Crystal; Space group; System; Functional; Remark; Result
theta-Al2O3; -; Hf atom occupying an Al lattice site (HfAl), charge 0, spin 1/2, on the Al site with 6 O at a mean 1.93 Å, about Cs symmetry, nucleus: O with 3 Al at 1.78 to 1.84 Å, 3.15 Å from the atom with the most spin; HSE06; -; "isotropic hyperfine parameter a for ¹⁷O -98.3 MHz; anisotropic ¹⁷O hyperfine coupling constant b (A∥ = a + 2b) -9.19 MHz; nuclear quadrupole coupling constant of ¹⁷O 3.49 MHz; nuclear quadrupole coupling asymmetry η 0.21; Voronoi spin population of the atom 0.079 electrons; N_s↑ − N_s↓ in the atom's PAW sphere 0.010 electrons"
bixbyite In2O3; -; complex of a Zr atom occupying an In lattice site and an interstitial F atom (Zr(In)–F(i)), charge +1, spin 1/2, on the In site with 6 O at a mean 2.19 Å, about C1 symmetry, nucleus: O with 2 In at 2.13 to 2.33 Å, 1 Zr at 2.14 Å and 1 F at 2.23 Å, with the most spin; HSE06; a lower, rearranged state exists; "isotropic hyperfine parameter a for ¹⁷O -52.8 MHz; anisotropic ¹⁷O hyperfine coupling constant b (A∥ = a + 2b) -127 MHz; nuclear quadrupole coupling constant of ¹⁷O -12.9 MHz; nuclear quadrupole coupling asymmetry η 0.14; Voronoi spin population of the atom 0.836 electrons; N_s↑ − N_s↓ in the atom's PAW sphere 0.013 electrons"
HfZrO4; Pc; Mg on Hf's site next to Ta on Hf's site, polar orthorhombic phase, Hf and Zr in alternate (001) planes, charge -2, spin 1/2, about C1 symmetry, nucleus: O with 1 Ta at 2.05 Å, 1 Zr at 2.13 Å and 1 Hf at 2.16 Å, 2.05 Å from the atom with the most spin; HSE06; -; "isotropic hyperfine parameter a for ¹⁷O 4.09 MHz; anisotropic ¹⁷O hyperfine coupling constant b (A∥ = a + 2b) -3.39 MHz; nuclear quadrupole coupling constant of ¹⁷O 2.61 MHz; nuclear quadrupole coupling asymmetry η 0.16; Voronoi spin population of the atom 0.040 electrons; N_s↑ − N_s↓ in the atom's PAW sphere -0.001 electrons"
β-Ga2O3; C2/m; complex of a Ca atom occupying a Ga lattice site and a Fe atom occupying a Ga lattice site (CaGa–FeGa), charge -1, spin 5/2, on the Ga site with 6 O at a mean 2.00 Å and the Ga site with 6 O at a mean 2.00 Å, about C1 symmetry, nucleus: O with 3 Ga at 1.85 to 2.11 Å and 1 Fe at 2.08 Å, 2.08 Å from the atom with the most spin; HSE06; -; "isotropic hyperfine parameter a for ¹⁷O -9.72 MHz; anisotropic ¹⁷O hyperfine coupling constant b (A∥ = a + 2b) -2.95 MHz; nuclear quadrupole coupling constant of ¹⁷O -2.88 MHz; nuclear quadrupole coupling asymmetry η 0.44; Voronoi spin population of the atom 0.080 electrons; N_s↑ − N_s↓ in the atom's PAW sphere 0.006 electrons"
A-type La2O3; -; complex of a Si atom occupying a La lattice site and a native O interstitial (Si(La)–O(i)), charge 0, spin 1/2, about C1 symmetry, nucleus: O with 1 O at 2.20 Å and 5 La at 2.49 to 2.84 Å, with the most spin; PBEsol on HSE06 geometries; this charge is never the stable one; "isotropic hyperfine parameter a for ¹⁷O -60.4 MHz; anisotropic ¹⁷O hyperfine coupling constant b (A∥ = a + 2b) -69.6 MHz; nuclear quadrupole coupling constant of ¹⁷O -6.87 MHz; Voronoi spin population of the atom 0.470 electrons"
m-HfO2; -; complex of a Lu atom occupying a Hf lattice site and a Ti atom occupying a Hf lattice site (LuHf–TiHf), charge 0, spin 1/2, about C1 symmetry, nucleus: O with 3 Hf at 2.04 to 2.18 Å, 2.74 Å from the atom with the most spin; DD-PBE0 on HSE06 geometries; -; "isotropic hyperfine parameter a for ¹⁷O -8.11 MHz; anisotropic ¹⁷O hyperfine coupling constant b (A∥ = a + 2b) -7.93 MHz; nuclear quadrupole coupling constant of ¹⁷O -1.39 MHz; Voronoi spin population of the atom 0.045 electrons"
ZrSiO4; I41/amd; La on Zr's site next to N on O's site, charge +1, spin 1/2, about C1 symmetry, nucleus: O with 1 Si at 1.60 Å and 2 Zr at 2.12 to 2.50 Å, 2.28 Å from the atom with the most spin; DD-PBE0 on HSE06 geometries; a lower, rearranged state exists; "isotropic hyperfine parameter a for ¹⁷O -27.7 MHz; anisotropic ¹⁷O hyperfine coupling constant b (A∥ = a + 2b) -19.3 MHz; nuclear quadrupole coupling constant of ¹⁷O 3.52 MHz; Voronoi spin population of the atom 0.109 electrons"
rutile TiO2; P42/mnm; vanadium (V, which isn't a vacancy) on Ti's site, charge 0, spin 1/2, about C2v symmetry, nucleus: O with 3 Ti at 1.91 to 2.02 Å, 4.62 Å from the atom with the most spin, mean of 4 alike; PBEsol on HSE06 geometries; its structure isn't quite that of the measured centre; "isotropic hyperfine parameter a for ¹⁷O -0.06 MHz; anisotropic ¹⁷O hyperfine coupling constant b (A∥ = a + 2b) -0.23 MHz; nuclear quadrupole coupling constant of ¹⁷O 0.98 MHz; Voronoi spin population of the atom 0.001 electrons"
cubic Y2O3; -; complex of a Ca atom occupying an Y lattice site and a Ca atom occupying an Y lattice site (CaY–CaY), charge -1, spin 1/2, on the Y site with 6 O at a mean 2.28 Å and the Y site with 6 O at a mean 2.28 Å, about C1 symmetry, nucleus: O with 3 Y at 2.24 to 2.27 Å and 1 Ca at 2.38 Å, 2.98 Å from the atom with the most spin; PBEsol on HSE06 geometries; this charge is never the stable one; "isotropic hyperfine parameter a for ¹⁷O -3.51 MHz; anisotropic ¹⁷O hyperfine coupling constant b (A∥ = a + 2b) -10.4 MHz; nuclear quadrupole coupling constant of ¹⁷O -1.67 MHz; Voronoi spin population of the atom 0.069 electrons"
monoclinic ZrO2; P21/c; Al on Zr's site next to Cl on O's site, charge +1, spin 1/2, on the O site with 3 Zr at a mean 2.09 Å, about C1 symmetry, nucleus: O with 4 Zr at 2.14 to 2.41 Å, 2.51 Å from the atom with the most spin; HSE06; this charge is never the stable one; "isotropic hyperfine parameter a for ¹⁷O -6.71 MHz; anisotropic ¹⁷O hyperfine coupling constant b (A∥ = a + 2b) -4.90 MHz; nuclear quadrupole coupling constant of ¹⁷O -1.00 MHz; nuclear quadrupole coupling asymmetry η 0.86; Voronoi spin population of the atom 0.025 electrons; N_s↑ − N_s↓ in the atom's PAW sphere 0.001 electrons"
MgO; Fm-3m; B on Mg's site next to Ga on Mg's site, charge +1, spin 1/2, about Cs symmetry, nucleus: O with 1 B at 1.53 Å and 5 Mg at 2.09 to 2.39 Å, 1.53 Å from the atom with the most spin; PBEsol on HSE06 geometries; this charge is never the stable one; "isotropic hyperfine parameter a for ¹⁷O -72.2 MHz; anisotropic ¹⁷O hyperfine coupling constant b (A∥ = a + 2b) -4.76 MHz; nuclear quadrupole coupling constant of ¹⁷O -4.26 MHz; Voronoi spin population of the atom 0.040 electrons"
4H-SiC; -; complex of a Ge atom occupying a Si lattice site and an O atom occupying a C lattice site (GeSi–OC), 4H polytype, charge +1, spin 1/2, on the hexagonal site of C and the quasi-cubic site of Si, about Cs symmetry, nucleus: O with 3 Si at 1.83 to 1.85 Å, part of the defect, 2.56 Å from the atom with the most spin; r2SCAN on HSE06 geometries; in a test radical the isotropic part was over 25% off the all-electron value; "isotropic hyperfine parameter a for ¹⁷O -189 MHz; anisotropic ¹⁷O hyperfine coupling constant b (A∥ = a + 2b) -12.4 MHz"
alpha-quartz SiO2; -; complex of a S atom occupying an O lattice site and a Zr atom occupying a Si lattice site (SO–ZrSi), charge -1, spin 1/2, about C1 symmetry, nucleus: O with 2 Si at 1.62 Å, 3.3 Å from the atom with the most spin; DD-PBE0 on HSE06 geometries; -; "isotropic hyperfine parameter a for ¹⁷O -8.56 MHz; anisotropic ¹⁷O hyperfine coupling constant b (A∥ = a + 2b) -0.65 MHz; nuclear quadrupole coupling constant of ¹⁷O -5.39 MHz; Voronoi spin population of the atom 0.013 electrons"
α-quartz GeO2; P3121; Al atom occupying a Ge lattice site (AlGe), charge 0, spin 1/2, about C1 symmetry, nucleus: O with 1 Ge at 1.82 Å and 1 Al at 1.87 Å, with the most spin; DD-PBE0 on HSE06 geometries; HSE06, which gave the structure, may spread the hole too far; "isotropic hyperfine parameter a for ¹⁷O -56.4 MHz; anisotropic ¹⁷O hyperfine coupling constant b (A∥ = a + 2b) -131 MHz; nuclear quadrupole coupling constant of ¹⁷O -13.8 MHz; Voronoi spin population of the atom 0.884 electrons"
zircon-type HfSiO4; -; complex of a F atom occupying an O lattice site and a N atom occupying an O lattice site (FO–NO), charge -1, spin 1/2, about Cs symmetry, nucleus: O with 1 Si at 1.65 Å and 2 Hf at 2.08 to 2.25 Å, 1.65 Å from the atom with the most spin, mean of 2 alike; r2SCAN on HSE06 geometries; "this charge is never the stable one; in a test radical the isotropic part was over 25% off the all-electron value"; "isotropic hyperfine parameter a for ¹⁷O -35.5 MHz; anisotropic ¹⁷O hyperfine coupling constant b (A∥ = a + 2b) -6.98 MHz"
tetragonal rutile SnO2; -; Tc atom occupying a Sn lattice site (TcSn), charge +1, spin 1, about C2h symmetry, nucleus: O with 3 Sn at 2.05 to 2.08 Å, 3.79 Å from the atom with the most spin, mean of 4 alike; HSE06; -; "isotropic hyperfine parameter a for ¹⁷O -4.00 MHz; anisotropic ¹⁷O hyperfine coupling constant b (A∥ = a + 2b) -0.60 MHz; nuclear quadrupole coupling constant of ¹⁷O 6.69 MHz; nuclear quadrupole coupling asymmetry η 0.18; Voronoi spin population of the atom 0.009 electrons; N_s↑ − N_s↓ in the atom's PAW sphere 0.001 electrons"